Simulation summary

Compound  Method  Remark  Result
gas-phase reaction SnMe2 → SnMe + Me  ωB97M-V//PBE0-D3(BJ)  spin-orbit coupling is treated only roughly  bond dissociation enthalpy at 298 K 230.8 kJ/mol; Gibbs energy of reaction at 298 K and 1 bar 191 kJ/mol; Gibbs energy of reaction at 500 K and 1 bar 162 kJ/mol; Gibbs energy of reaction at 700 K and 1 bar 133 kJ/mol
gas-phase reaction YCp2(OEt) → YCp2 + OEt  PBE0-D3(BJ)  not checked against measurements  bond dissociation enthalpy at 298 K 456.8 kJ/mol; reaction entropy at 298 K and 1 bar 182 J/(mol K)
the gas-phase reaction TaI3 → TaI2 + I  r2SCAN-D4//PBE0-D3(BJ)  a ground state's spin is unsure  bond dissociation enthalpy at 298 K 321.3 kJ/mol
gas-phase reaction Si(nPr)Cl3 → Si(nPr)Cl2 + Cl  ωB97M(2)//PBE0-D3(BJ)  -  bond dissociation enthalpy at 298 K 470.6 kJ/mol